Relaxed structures from a DFT study of interstitial P in Al2SbAs (P-4m2)

They can include metastable forms and reference structures, such as a clean host or a free molecule. Learned potentials proposed many of the starting structures, and made any amorphous part.

A periodic cell (Al48As24PSb24, charge -1), relaxed in r2SCAN+rVV10:
97
Lattice="0 8.3578 11.8363 8.3578 -12.5367 0 8.3578 12.5367 0" pbc="T T T"
Sb 8.309 -8.307 0.035
Sb 8.4 -4.197 0.042
Sb 12.533 4.195 0.003
Al 4.612 6.222 1.402
Al 8.387 -10.435 1.592
Al 4.201 -2.092 1.575
Al 8.37 -2.075 1.587
Al 12.575 -2.065 1.597
Al 4.165 2.102 1.601
Al 8.368 2.114 1.587
Al 12.561 2.101 1.59
Al 8.451 6.282 1.575
Al 12.501 6.274 1.593
Al 8.388 10.45 1.582
Al 8.361 -6.226 1.735
As 10.863 -7.107 2.1
As 6.171 -6.263 2.947
As 10.474 -1.946 2.934
As 10.461 2.138 2.949
As 10.472 10.401 2.947
As 6.281 -2.086 2.959
As 2.087 2.009 2.991
As 6.276 2.102 2.953
As 14.64 2.098 2.957
As 6.445 6.291 2.994
As 10.467 6.262 2.968
As 6.303 10.472 2.96
P 9.631 -5.905 3.701
Al 2.096 4.242 4.201
Al 6.279 -4.191 4.321
Al 2.091 -0.063 4.301
Al 6.279 0.008 4.32
Al 14.642 0.021 4.329
Al 10.463 0.087 4.333
Al 6.285 4.184 4.329
Al 10.462 4.194 4.335
Al 14.631 4.196 4.315
Al 10.467 8.335 4.312
Al 6.296 8.392 4.323
Al 10.386 -3.879 4.444
Sb 4.182 0.014 5.909
Sb 8.365 0.029 5.926
Sb 12.552 0.03 5.932
Sb 0.032 4.149 5.885
Sb 4.152 4.235 5.863
Sb 8.37 4.179 5.933
Sb 12.552 4.187 5.929
Sb 8.387 8.341 5.914
Sb 4.192 8.385 5.906
Sb 12.54 8.369 5.917
Sb 8.373 12.53 5.924
Sb 8.287 -4.048 6.026
Al 8.392 -6.259 7.445
Al 4.181 2.138 7.466
Al 8.372 2.103 7.534
Al 12.549 2.107 7.536
Al 4.193 6.285 7.493
Al 8.38 6.265 7.527
Al 12.561 6.28 7.511
Al 8.41 10.428 7.482
Al 4.195 10.463 7.513
Al 12.558 10.46 7.5
Al 8.357 14.637 7.502
Al 8.325 -2.005 7.605
As 2.102 6.288 8.848
As 14.671 6.283 8.842
As 6.325 10.398 8.809
As 6.234 -2.056 8.918
As 10.462 -2.058 8.898
As 6.259 2.107 8.867
As 10.46 2.088 8.903
As 6.282 6.268 8.88
As 10.474 6.264 8.891
As 10.472 10.45 8.872
As 6.287 14.629 8.884
As 10.46 14.64 8.858
Al 6.381 12.477 10.128
Al 2.116 4.201 10.21
Al 14.661 4.212 10.211
Al 2.098 8.367 10.229
Al 6.279 8.359 10.236
Al 10.463 8.363 10.237
Al 14.646 8.361 10.227
Al 10.475 12.547 10.218
Al 6.262 0.02 10.253
Al 10.452 0.017 10.304
Al 6.311 4.178 10.258
Al 10.466 4.167 10.264
Sb 4.332 12.439 11.692
Sb 4.192 4.177 11.82
Sb 12.591 4.213 11.824
Sb 0.011 8.37 11.833
Sb 4.183 8.368 11.831
Sb 8.369 8.378 11.833
Sb 12.555 8.369 11.827
Sb 8.393 12.55 11.818
Sb 8.388 16.725 11.816

A periodic cell (Al24As12PSb12, charge -1), relaxed in r2SCAN+rVV10 with forces of up to 0.19 eV/Å left:
49
Lattice="-4.1789 -8.3578 -5.9181 4.1789 -8.3578 5.9181 -8.3578 4.1789 5.9181" pbc="T T T"
As -6.169 -6.305 -2.999
As -2.09 -10.57 -2.939
Al -6.216 -4.229 -1.653
Al -2.105 -12.607 -1.631
Al -6.258 -8.346 -1.585
Al -2.07 -8.63 -1.415
Al -2.095 -3.792 -1.287
Sb -0.049 -12.586 -0.053
Sb -8.287 -4.195 -0.075
Sb -4.17 -12.543 0.01
Sb -8.355 -8.359 0.002
Sb -4.202 -8.359 0.065
Sb 0.036 -8.392 0.068
Sb -4.249 -4.126 0.111
Sb 0.052 -4.118 0.104
Al 0.158 -14.656 1.623
Al -4.179 -10.465 1.627
Al 0.035 -10.522 1.591
Al -4.178 -6.255 1.636
Al -0.021 -6.264 1.591
Al -8.374 -6.249 1.582
Al -8.485 -2.145 1.63
Al 0 -2.014 1.639
Al -4.273 -2.042 1.677
P -10.405 -3.237 2.587
As -10.48 -0.851 2.642
As -2.053 -10.472 2.947
As -6.274 -10.467 2.972
As 2.103 -10.296 2.977
As -6.283 -6.268 2.967
As -2.078 -6.261 2.971
As -6.377 -2.07 3.011
As -2.12 -2.075 2.983
Al -6.262 -12.564 4.331
Al -6.281 -8.364 4.329
Al -2.075 -8.368 4.295
Al 2.076 -8.268 4.306
Al -6.287 -4.179 4.329
Al -2.088 -4.172 4.337
Al -6.292 0.019 4.343
Sb -4.148 -8.414 5.878
Sb -0.002 -8.359 5.925
Sb -4.183 -4.208 5.921
Al -4.175 -6.324 7.506
Al 0.042 -6.277 7.524
Al -4.168 -2.105 7.502
As -6.283 -2.086 8.832
As -2.069 -6.282 8.868
Sb -4.209 -4.168 11.785

A periodic cell (Al48As24PSb24, charge +1), relaxed in r2SCAN+rVV10:
97
Lattice="0 8.3578 11.8363 8.3578 -12.5367 0 8.3578 12.5367 0" pbc="T T T"
Sb 8.385 -8.365 0.008
Sb 4.167 -4.151 0.009
Sb 8.369 -4.192 0.019
Sb 12.524 -4.195 0.018
Sb 0.018 0.03 0.032
Sb 4.161 0.018 0.021
Sb 8.343 0.019 0.018
Sb 12.546 0.01 0.015
As 2.102 2.087 0.016
Sb 8.367 8.388 0.016
Al 8.402 -6.264 1.639
Al 4.138 -2.092 1.644
Al 8.357 -2.088 1.598
Al 12.547 -2.092 1.598
Al 8.338 2.11 1.607
Al 12.551 2.1 1.603
Al 4.145 6.265 1.629
Al 8.365 6.278 1.588
Al 12.536 6.27 1.579
Al 8.409 10.449 1.644
Al 8.502 -10.429 1.816
Al 4.022 2.101 1.811
As 6.267 -6.285 2.933
As 6.267 6.251 2.937
As 10.453 -6.322 3.021
As 6.255 -2.074 2.954
As 10.451 -2.09 2.955
As 6.235 2.114 2.97
As 10.446 2.117 2.954
As 14.648 2.111 2.974
As 10.452 6.281 2.954
As 6.287 10.459 2.953
As 10.451 10.495 3.04
P 2.087 2.099 3.289
Al 6.249 -4.191 4.284
Al 10.454 -4.186 4.315
Al 6.249 0.02 4.311
Al 10.448 0.016 4.296
Al 14.641 0.015 4.312
Al 6.268 4.192 4.341
Al 10.445 4.199 4.332
Al 14.61 4.194 4.337
Al 6.293 8.345 4.29
Al 10.455 8.358 4.342
Al 2.091 0.029 4.469
Al 2.087 4.163 4.477
Sb 8.334 -4.213 5.863
Sb 8.345 0.055 5.87
Sb 12.546 0.053 5.873
Sb 8.355 4.203 5.929
Sb 12.53 4.212 5.935
Sb 4.21 8.317 5.868
Sb 8.357 8.355 5.919
Sb 12.547 8.358 5.923
Sb 4.218 -0.002 5.98
Sb 4.221 4.184 5.984
Sb 16.662 4.187 5.975
Sb 8.315 12.535 5.974
Al 8.315 -2.081 7.357
Al 4.232 10.452 7.365
Al 8.336 -6.249 7.526
Al 8.356 2.109 7.506
Al 12.549 2.112 7.504
Al 4.196 6.287 7.534
Al 8.354 6.283 7.532
Al 12.538 6.29 7.541
Al 8.364 10.431 7.521
Al 12.543 10.431 7.528
Al 4.204 2.088 7.564
Al 8.346 14.627 7.553
As 10.445 -2.084 8.576
As 6.302 -2.091 8.841
As 6.248 10.448 8.842
As 6.298 2.09 8.921
As 10.452 2.11 8.851
As 2.082 6.274 8.863
As 6.267 6.29 8.917
As 10.442 6.281 8.898
As 14.628 6.287 8.918
As 10.449 10.439 8.884
As 6.252 14.633 8.913
As 10.45 14.63 8.898
Al 10.447 -0.061 10.072
Al 2.087 8.44 10.086
Al 6.275 -0.036 10.222
Al 2.086 4.192 10.239
Al 10.448 4.18 10.241
Al 6.275 8.404 10.233
Al 14.621 8.403 10.234
Al 6.282 12.506 10.213
Al 10.448 12.531 10.235
Al 6.275 4.189 10.269
Al 14.624 4.189 10.271
Al 10.445 8.365 10.257
Sb 4.162 12.518 11.835
Sb 8.352 12.544 11.834
Sb 12.547 12.532 11.826

A periodic cell (Al48As24PSb24, charge +1), relaxed in r2SCAN+rVV10 with forces of up to 0.12 eV/Å left:
97
Lattice="0 8.3578 11.8363 8.3578 -12.5367 0 8.3578 12.5367 0" pbc="T T T"
Sb 8.319 -8.369 0.023
Sb 4.1 -4.189 0.013
Sb 8.31 -4.167 0.004
Sb 4.151 0.004 0.014
Sb 12.515 0.007 0.009
Sb 8.342 0.086 0.006
Sb 4.133 4.172 0.005
Sb 12.456 4.192 0.024
Sb 8.35 12.472 0.014
P 9.39 6.284 0.086
Al 8.342 -10.478 1.601
Al 8.357 -6.264 1.602
Al 4.166 -2.095 1.59
Al 8.338 -2.054 1.573
Al 12.517 -2.089 1.586
Al 4.164 2.087 1.602
Al 12.525 2.096 1.599
Al 4.179 6.267 1.566
Al 12.478 6.272 1.639
Al 8.365 2.131 1.692
Al 8.357 10.41 1.677
Al 8.523 6.259 2.159
As 6.258 -6.267 2.946
As 6.256 -2.089 2.942
As 10.422 -2.087 2.941
As 10.459 -6.261 2.955
As 2.074 2.084 2.963
As 6.246 2.095 2.98
As 10.46 2.11 3.005
As 14.609 2.084 2.963
As 6.243 6.261 3.018
As 6.241 10.434 2.964
As 10.454 10.421 2.99
As 10.628 6.267 3.343
Al 6.274 -4.181 4.3
Al 10.427 -4.172 4.31
Al 2.073 -0.003 4.322
Al 6.255 -0.015 4.317
Al 10.417 -0.014 4.32
Al 14.598 -0.005 4.321
Al 2.083 4.183 4.311
Al 14.621 4.184 4.31
Al 6.257 4.152 4.369
Al 6.255 8.383 4.357
Al 10.491 4.097 4.501
Al 10.482 8.442 4.495
Sb 8.349 -8.341 5.903
Sb 8.343 -4.163 5.914
Sb 4.169 -0.017 5.901
Sb 8.332 0 5.92
Sb 12.502 -0.009 5.907
Sb 4.159 4.185 5.921
Sb 4.152 8.377 5.899
Sb 8.332 12.522 5.904
Sb 8.331 4.161 5.973
Sb 12.605 4.154 6
Sb 8.323 8.356 5.966
Sb 12.612 8.384 5.973
Al 8.352 -6.253 7.495
Al 8.338 -2.082 7.522
Al 12.511 2.048 7.524
Al 4.192 2.077 7.472
Al 8.326 2.063 7.547
Al 4.204 6.295 7.481
Al 12.507 6.284 7.521
Al 4.131 10.444 7.501
Al 8.34 10.457 7.525
Al 12.592 10.464 7.531
Al 8.362 14.626 7.461
Al 8.341 6.259 7.554
As 2.116 6.324 8.807
As 6.222 10.422 8.85
As 10.473 10.407 8.82
As 6.262 14.603 8.829
As 10.453 14.629 8.803
As 6.28 -2.069 8.931
As 10.418 -2.088 8.889
As 6.234 2.082 8.899
As 10.424 2.075 8.891
As 6.249 6.271 8.906
As 10.43 6.264 8.903
As 14.602 6.301 8.851
Al 2.097 4.225 10.124
Al 14.479 4.173 10.11
Al 6.12 12.526 10.139
Al 10.456 12.497 10.136
Al 10.398 4.163 10.246
Al 2.077 8.356 10.234
Al 10.436 8.364 10.239
Al 6.22 0.016 10.286
Al 10.396 -0.006 10.25
Al 6.212 4.17 10.258
Al 6.238 8.364 10.256
Al 14.61 8.358 10.259
Sb 8.266 12.395 11.628
Sb 8.257 16.877 11.604
Sb 12.501 4.178 11.829

A periodic cell (Al24As12PSb12, charge +1), relaxed in r2SCAN+rVV10 with forces of up to 0.21 eV/Å left:
49
Lattice="-4.1789 -8.3578 -5.9181 4.1789 -8.3578 5.9181 -8.3578 4.1789 5.9181" pbc="T T T"
As -6.311 -6.263 -3.056
As -2.164 -6.229 -2.955
As -2.142 -10.454 -2.934
Al -2.163 -4.125 -1.685
Al -2.115 -12.564 -1.629
Al -6.324 -8.287 -1.595
Al -2.123 -8.334 -1.623
Sb -4.229 -8.305 -0.063
P -6.292 -3.113 -0.079
Sb -0.114 -4.137 0.001
Sb -8.532 -4.263 0.2
Sb -4.068 -4.26 0.196
Al -4.256 -10.44 1.41
Al 0.057 -10.391 1.402
Al -0.007 -14.612 1.528
Al -0.03 -6.251 1.569
Al -0.03 -2.051 1.589
Al -8.376 -6.381 1.723
Al -4.192 -6.389 1.706
Al -8.392 -2.066 1.679
Al -4.177 -2.062 1.674
As -2.095 -10.272 2.572
As -6.246 -10.443 2.901
As -6.272 -6.272 3.015
As -2.079 -6.284 2.978
As -6.28 -2.042 3.034
As -2.077 -2.016 2.993
Al -2.099 -12.358 3.783
Al -6.24 -12.535 4.203
Al -6.247 -8.393 4.313
Al -2.07 -8.419 4.262
Al 2.119 -8.354 4.269
Al -2.108 -4.161 4.273
Al -6.245 -4.141 4.315
Al -6.33 0.036 4.372
Sb -8.362 -8.366 5.849
Sb -8.356 -4.096 5.828
Sb -8.303 -12.53 5.866
Sb -4.15 -8.415 5.891
Sb 0.029 -8.442 5.863
Sb -4.166 -4.199 5.901
Sb -0.029 -4.231 5.856
Sb -4.218 0.002 5.933
Al -0.058 -6.32 7.425
Al -4.178 -6.302 7.463
Al -4.188 -2.113 7.485
As -2.097 -6.296 8.844
As -6.29 -6.245 8.802
As -6.281 -2.092 8.831

A periodic cell (Al48As24PSb24, charge +1), relaxed in r2SCAN+rVV10 with forces of up to 0.11 eV/Å left:
97
Lattice="0 8.3578 11.8363 8.3578 -12.5367 0 8.3578 12.5367 0" pbc="T T T"
Sb 8.367 -8.365 0.031
Sb 4.155 -4.2 0.007
Sb 8.373 -4.195 0.013
Sb 12.554 -4.175 0.029
Sb 12.519 -0.031 0.021
Sb 12.52 4.173 0.023
Sb 8.327 8.368 0.031
Sb 8.366 12.514 0.021
Al 4.107 2.126 1.429
Al 8.445 2.131 1.42
Al 8.363 -10.468 1.602
Al 8.371 -6.271 1.616
Al 4.151 -2.112 1.567
Al 8.377 -2.112 1.573
Al 12.549 -2.103 1.621
Al 12.542 2.069 1.593
Al 4.185 6.27 1.609
Al 8.355 6.271 1.606
Al 12.53 6.263 1.612
Al 8.34 10.443 1.621
As 6.28 2.257 2.592
As 6.262 -2.131 2.921
As 2.121 2.092 2.933
As 10.425 2.1 2.925
As 6.269 -6.259 2.964
As 10.456 -6.279 2.979
As 10.435 -2.113 2.958
As 14.626 2.072 2.961
As 6.27 6.254 2.97
As 10.44 6.26 2.973
As 10.452 10.424 2.957
As 6.263 10.45 2.999
Al 6.272 0.148 3.773
Al 2.111 -0.004 4.247
Al 10.417 0.003 4.238
Al 10.451 -4.195 4.337
Al 14.619 -0.003 4.348
Al 6.272 4.123 4.276
Al 2.098 4.163 4.33
Al 10.442 4.168 4.325
Al 14.624 4.172 4.311
Al 6.263 8.34 4.325
Al 10.437 8.342 4.335
Al 6.26 -4.193 4.364
P 6.25 1.004 5.845
Sb 8.355 -4.22 5.929
Sb 12.472 -0.007 5.932
Sb 4.198 4.11 5.9
Sb 8.342 4.111 5.902
Sb 12.537 4.153 5.906
Sb 4.178 8.325 5.928
Sb 8.348 8.318 5.925
Sb 12.524 8.324 5.934
Sb 8.403 12.524 5.934
Sb 8.352 16.686 5.9
Sb 8.515 -0.103 6.142
Sb 3.998 -0.107 6.161
Al 8.352 -6.319 7.51
Al 12.526 2.09 7.525
Al 4.186 6.214 7.496
Al 8.354 6.21 7.498
Al 12.546 6.224 7.512
Al 4.166 10.418 7.511
Al 8.364 10.411 7.509
Al 8.364 14.625 7.522
Al 8.351 -2.241 7.639
Al 4.155 2.111 7.619
Al 8.378 2.105 7.613
Al 12.532 10.293 7.652
As 10.462 -2.119 8.921
As 10.469 2.133 8.922
As 2.087 6.243 8.858
As 6.268 6.24 8.873
As 10.448 6.24 8.86
As 14.627 6.245 8.882
As 6.265 10.442 8.86
As 10.417 10.408 8.928
As 6.265 14.618 8.861
As 10.418 14.677 8.921
As 6.266 -2.124 8.965
As 6.267 2.089 8.971
Al 10.418 0.019 10.22
Al 14.622 4.16 10.243
Al 2.082 8.307 10.237
Al 6.264 8.342 10.204
Al 10.444 8.3 10.245
Al 6.264 12.535 10.217
Al 10.472 12.556 10.211
Al 6.267 -0.007 10.305
Al 2.052 4.203 10.278
Al 6.266 4.19 10.289
Al 10.473 4.199 10.278
Al 14.623 8.3 10.29
Sb 4.175 8.322 11.807
Sb 8.35 8.319 11.81
Sb 4.15 12.603 11.771
Sb 8.382 12.608 11.761

A periodic cell (Al48As24PSb24, charge +3), relaxed in r2SCAN+rVV10:
97
Lattice="0 8.3578 11.8363 8.3578 -12.5367 0 8.3578 12.5367 0" pbc="T T T"
Sb 8.355 4.203 0.007
Sb 12.529 4.199 0.012
Al 8.38 -6.216 1.63
Al 4.155 -2.118 1.637
Al 8.359 -2.097 1.578
Al 12.534 -2.099 1.583
Al 8.377 2.096 1.575
Al 12.521 2.089 1.575
Al 4.147 6.316 1.627
Al 8.353 6.302 1.587
Al 12.536 6.3 1.59
Al 8.378 10.423 1.632
Al 8.288 -10.441 1.7
Al 4.247 2.092 1.706
As 6.276 -6.25 2.946
As 6.271 -2.068 2.942
As 10.443 -2.086 2.943
P 2.088 2.101 2.887
As 6.252 6.274 2.942
As 10.442 6.28 2.941
As 6.262 10.462 2.945
As 10.442 -6.27 2.985
As 6.326 2.087 3
As 10.446 2.088 2.953
As 14.566 2.081 3.004
As 10.443 10.476 2.979
Al 6.269 -4.155 4.311
Al 10.441 -4.152 4.326
Al 6.282 -0.02 4.348
Al 10.44 -0.005 4.306
Al 14.606 -0.025 4.348
Al 2.085 0.065 4.269
Al 2.084 4.135 4.273
Al 6.274 4.204 4.316
Al 10.442 4.19 4.298
Al 14.611 4.207 4.309
Al 6.258 8.37 4.308
Al 10.441 8.352 4.313
Sb 8.353 -8.384 5.869
Sb 8.36 -4.16 5.928
Sb 4.16 0.04 5.881
Sb 8.38 -0.005 5.943
Sb 12.503 0.004 5.936
Sb 4.17 4.154 5.871
Sb 8.356 4.209 5.897
Sb 12.528 4.211 5.891
Sb 4.167 8.373 5.926
Sb 8.348 8.36 5.894
Sb 12.532 8.363 5.895
Sb 8.368 12.568 5.883
Al 8.321 -6.292 7.449
Al 8.276 -2.085 7.532
Al 4.176 2.098 7.503
Al 8.318 2.122 7.468
Al 12.579 2.126 7.466
Al 4.21 6.244 7.451
Al 8.361 6.285 7.498
Al 12.53 6.285 7.496
Al 4.265 10.455 7.521
Al 8.406 10.462 7.454
Al 12.484 10.468 7.453
Al 8.361 14.631 7.498
As 10.448 2.242 8.77
As 2.086 6.125 8.761
As 6.203 -2.071 8.85
As 10.453 -2.091 8.941
As 6.263 2.102 8.867
As 6.261 6.27 8.856
As 10.444 6.31 8.855
As 14.624 6.268 8.855
As 6.329 10.463 8.851
As 10.443 10.461 8.868
As 6.272 14.639 8.867
As 10.444 14.61 8.859
Al 6.212 0.004 10.191
Al 10.442 0.266 10.16
Al 2.086 4.121 10.242
Al 6.26 4.19 10.227
Al 14.62 4.188 10.229
Al 10.441 4.258 10.232
Al 2.081 8.095 10.156
Al 6.311 8.375 10.176
Al 10.442 8.377 10.218
Al 14.568 8.375 10.171
Al 6.316 12.538 10.187
Al 10.444 12.54 10.225
As 2.087 10.448 11.606
Sb 8.328 0.023 11.825
Sb 4.179 4.206 11.822
Sb 8.348 4.175 11.812
Sb 12.529 4.175 11.815
Sb 4.198 8.354 11.82
Sb 8.351 8.359 11.831
Sb 12.53 8.352 11.832
Sb 16.678 8.358 11.815
Sb 4.201 12.548 11.825
Sb 8.347 16.742 11.818

A periodic cell (Al48As24PSb24, atomic moments summing to 0.5 μB), relaxed in r2SCAN+rVV10:
97
Lattice="0 8.3578 11.8363 8.3578 -12.5367 0 8.3578 12.5367 0" pbc="T T T"
Sb 4.17 -0.013 0.033
Sb 12.541 -0.009 0
Sb 8.339 -0.023 0.058
Sb 4.211 4.119 0.108
Al 8.78 2.157 1.431
Al 8.266 -10.441 1.577
Al 8.37 -6.273 1.6
Al 4.166 -2.126 1.594
Al 8.379 -2.133 1.624
Al 12.548 -2.094 1.59
Al 12.613 2.084 1.58
Al 4.19 6.288 1.609
Al 8.387 6.316 1.58
Al 12.545 6.255 1.593
Al 8.378 10.467 1.595
Al 3.971 1.994 1.722
As 6.756 2.96 2.45
As 6.266 -2.305 2.927
As 6.292 6.532 2.932
As 6.278 10.535 2.945
As 6.273 -6.331 2.956
As 10.451 -6.267 2.97
As 10.467 -2.11 2.973
As 1.884 2.083 3
As 10.621 2.087 3.013
As 14.615 2.098 2.988
As 10.46 6.275 2.966
As 10.45 10.447 2.979
P 5.364 1.609 3.575
Al 10.457 -4.192 4.344
Al 10.454 -0.028 4.33
Al 14.615 0.03 4.344
Al 2.07 4.178 4.328
Al 10.474 4.198 4.337
Al 14.629 4.163 4.344
Al 6.333 4.498 4.286
Al 10.45 8.358 4.341
Al 6.278 8.52 4.347
Al 6.275 -4.305 4.356
Al 6.173 -0.385 4.409
Al 2.058 -0.007 4.356
Sb 4.228 4.197 5.846
Sb 8.37 -4.188 5.941
Sb 8.325 -0.014 5.881
Sb 12.528 -0.012 5.944
Sb 8.376 4.19 5.924
Sb 12.547 4.174 5.948
Sb 12.538 8.326 5.938
Sb 4.188 8.374 5.937
Sb 8.361 8.373 5.944
Sb 8.354 16.721 5.943
Sb 4.103 -0.112 6.031
Sb 8.333 12.526 5.958
Al 4.241 2.101 7.439
Al 8.367 -6.268 7.536
Al 8.371 -2.081 7.515
Al 8.35 2.071 7.493
Al 12.547 2.078 7.529
Al 4.193 6.261 7.499
Al 8.36 6.273 7.529
Al 12.54 6.255 7.538
Al 4.181 10.444 7.545
Al 8.357 14.627 7.525
Al 8.36 10.44 7.555
Al 12.502 10.357 7.607
As 10.505 14.679 8.793
As 6.281 -2.1 8.892
As 10.451 -2.08 8.9
As 6.28 2.095 8.866
As 10.448 2.063 8.872
As 2.108 6.28 8.873
As 6.268 6.278 8.897
As 10.445 6.257 8.891
As 14.63 6.26 8.891
As 6.266 10.445 8.914
As 10.423 10.408 8.941
As 6.268 14.608 8.911
Al 10.549 12.6 10.136
Al 6.293 0.005 10.228
Al 2.107 4.186 10.212
Al 6.274 4.18 10.241
Al 10.442 4.157 10.226
Al 14.634 8.344 10.243
Al 2.101 8.357 10.244
Al 10.493 -0.004 10.281
Al 14.628 4.171 10.252
Al 10.424 8.316 10.286
Al 6.26 8.369 10.271
Al 6.285 12.517 10.295
Sb 8.495 12.637 11.729
Sb 8.372 0.009 11.834
Sb 4.174 4.156 11.827
Sb 8.364 4.167 11.834
Sb 12.524 4.174 11.827
Sb 0.005 8.363 11.831
Sb 12.566 12.535 11.824
Sb 8.383 16.749 11.816

A periodic cell (Al48As24PSb24, atomic moments summing to 0.5 μB), relaxed in r2SCAN+rVV10:
97
Lattice="0 8.3578 11.8363 8.3578 -12.5367 0 8.3578 12.5367 0" pbc="T T T"
Sb 8.348 -8.333 0.025
Sb 12.523 0.011 0.017
Sb 4.185 4.19 0.036
Sb 8.359 8.361 0.001
Sb 0.033 0.071 0.119
Al 4.565 2.031 1.466
Al 8.345 -6.228 1.596
Al 4.208 -2.131 1.588
Al 8.362 -2.073 1.591
Al 12.549 -2.082 1.598
Al 8.423 2.1 1.585
Al 12.434 2.098 1.591
Al 4.21 6.303 1.608
Al 8.372 6.271 1.6
Al 12.553 6.253 1.597
Al 8.368 10.433 1.614
Al 8.164 -10.334 1.722
As 2.539 1.26 2.513
As 10.454 -6.034 2.914
As 10.47 10.19 2.937
As 6.27 -6.266 2.981
As 6.283 -2.095 2.971
As 10.45 -2.018 2.953
As 6.429 2.096 3.021
As 10.428 2.084 2.994
As 14.423 2.1 2.991
As 10.461 6.181 2.955
As 6.287 6.286 2.973
As 6.269 10.45 2.972
P 1.144 2.632 3.603
Al 6.277 -4.179 4.344
Al 6.303 -0.018 4.342
Al 10.458 0.018 4.349
Al 14.609 0.008 4.323
Al 10.448 4.144 4.348
Al 6.271 4.206 4.336
Al 6.275 8.37 4.341
Al 10.512 12.203 4.313
Al 10.448 -4.042 4.351
Al 14.601 4.185 4.352
Al 1.996 4.604 4.415
Al 10.457 8.201 4.352
Sb 8.36 -4.151 5.949
Sb 4.208 -0.017 5.93
Sb 4.136 4.199 5.882
Sb 8.357 4.169 5.931
Sb 4.181 8.378 5.935
Sb 8.364 8.359 5.935
Sb 12.549 8.35 5.942
Sb 8.396 12.561 5.859
Sb 8.375 -0.001 5.953
Sb 12.544 0.001 5.95
Sb 12.527 4.195 5.964
Sb 16.638 4.314 6.037
Al 4.148 2.106 7.484
Al 8.364 2.089 7.533
Al 12.542 2.091 7.536
Al 4.172 6.272 7.509
Al 8.384 6.259 7.505
Al 12.561 10.441 7.54
Al 4.19 10.451 7.543
Al 8.366 10.485 7.489
Al 8.386 14.653 7.476
Al 8.322 -6.173 7.631
Al 8.367 -2.079 7.551
Al 12.552 6.286 7.557
As 6.287 6.234 8.828
As 6.285 -2.086 8.917
As 10.458 -2.09 8.913
As 6.247 2.087 8.851
As 10.451 2.079 8.909
As 2.096 6.302 8.921
As 10.449 6.269 8.894
As 6.289 10.459 8.879
As 10.449 10.46 8.872
As 6.294 14.621 8.863
As 10.445 14.643 8.871
As 14.603 6.32 8.969
Al 6.267 0.019 10.245
Al 2.092 4.19 10.245
Al 6.268 4.169 10.214
Al 14.639 4.173 10.236
Al 6.344 8.316 10.154
Al 10.457 8.365 10.231
Al 6.27 12.551 10.247
Al 10.449 12.552 10.226
Al 10.445 -0.016 10.277
Al 10.447 4.178 10.255
Al 2.108 8.385 10.305
Al 14.655 8.394 10.329
Sb 4.194 4.152 11.824
Sb 8.34 4.202 11.827
Sb 12.551 4.19 11.83
Sb 4.294 8.278 11.759
Sb 8.372 8.368 11.829
Sb 12.527 12.538 11.83
Sb 8.366 12.551 11.835

A periodic cell (Al24As12PSb12, charge +2, atomic moments summing to 0.5 μB), relaxed in r2SCAN+rVV10 with forces of up to 0.12 eV/Å left:
49
Lattice="-4.1789 -8.3578 -5.9181 4.1789 -8.3578 5.9181 -8.3578 4.1789 5.9181" pbc="T T T"
Sb -4.184 -8.311 -5.854
As -2.068 -10.457 -2.868
As -6.343 -6.251 -2.889
As -2.089 -6.253 -2.799
Al -2.049 -12.591 -1.587
Al -6.274 -8.364 -1.584
Al -6.293 -4.115 -1.622
Al -2.073 -8.382 -1.504
Al -2.122 -4.124 -1.493
Sb -4.197 -8.348 0.012
Sb -8.438 -4.204 -0.012
Sb -4.256 -4.179 0.04
Sb -0.009 -4.153 0.055
Al -4.147 -10.469 1.523
Al 0.06 -10.449 1.621
Al -4.184 -6.278 1.603
Al -0.025 -6.269 1.612
Al -4.159 -2.093 1.621
Al -8.408 -6.316 1.65
Al -8.346 -2.121 1.743
Al 0.053 -2.096 1.681
Al -0.028 -14.589 1.764
As -6.28 -10.492 2.822
As -2.074 -10.452 2.901
As -6.28 -6.261 2.934
As 2.11 -10.45 3.005
As -2.106 -6.277 2.968
As -6.224 -2.118 3.007
As -2.07 -2.081 2.971
Al -6.338 -12.598 4.174
Al -6.244 -8.397 4.208
Al -2.031 -8.389 4.266
Al 2.076 -8.314 4.283
Al -6.252 -4.215 4.333
Al -2.055 -4.185 4.307
Al -6.299 -0.037 4.35
P -6.225 -10.617 5.917
Sb -4.148 -8.477 5.893
Sb -8.277 -8.399 5.936
Sb 0.018 -8.373 5.937
Sb -4.143 -4.255 5.901
Sb 0.033 -4.219 5.905
Sb -4.186 -0.001 5.917
Sb -8.316 -4.185 5.953
Al -4.23 -2.134 7.439
Al -4.224 -6.334 7.505
Al -0.019 -6.278 7.516
As -2.128 -6.368 8.839
As -6.267 -2.087 8.849

A periodic cell (Al24As12PSb12, charge +2, atomic moments summing to 0.5 μB), relaxed in r2SCAN+rVV10 with forces of up to 0.13 eV/Å left:
49
Lattice="-4.1789 -8.3578 -5.9181 4.1789 -8.3578 5.9181 -8.3578 4.1789 5.9181" pbc="T T T"
As -2.101 -10.423 -2.974
As -6.309 -6.255 -3.016
Al -6.211 -8.378 -1.732
Al -2.095 -8.302 -1.668
Al -6.261 -4.166 -1.668
Al -2.107 -12.456 -1.562
Al -2.073 -4.189 -1.642
Sb -4.179 -8.346 -0.058
Sb -8.351 -4.216 -0.075
Sb -4.173 -4.18 -0.077
Sb -0.009 -12.498 -0.005
Al -4.161 -10.422 1.538
Al -4.205 -6.251 1.517
Al -8.438 -2.094 1.472
Al -4.186 -2.078 1.467
Al 0.036 -2.064 1.534
Al -0.033 -14.602 1.561
Al 0.011 -10.431 1.6
Al -8.428 -6.283 1.553
Al -0.023 -6.221 1.631
As -6.31 -2.077 2.774
As -2.093 -2.072 2.824
As -6.218 -10.423 2.949
As -2.096 -10.419 2.917
As -6.31 -6.314 2.856
As -2.15 -6.237 2.926
As -10.464 -2.064 2.896
As 2.076 -10.422 2.975
As 2.058 -6.232 3.064
Al -6.353 -4.19 4.122
Al -6.295 0.043 4.128
Al -2.067 -4.105 4.193
Al -6.275 -12.522 4.277
Al -6.304 -8.332 4.292
Al -2.114 -8.333 4.265
Al 2.091 -8.362 4.358
Sb -4.2 -4.189 5.806
Sb -4.161 -0.057 5.807
Sb -8.334 -12.507 5.892
Sb -4.198 -8.317 5.861
Sb -0.039 -8.325 5.861
Sb -0.058 -4.15 5.878
Sb -8.357 -4.134 5.914
P -5.961 -2.194 5.885
Sb -8.307 0.006 5.867
Al -0.021 -6.248 7.44
Al -4.255 -6.271 7.515
Al -4.168 -2.08 7.654
As -2.119 -6.198 8.777
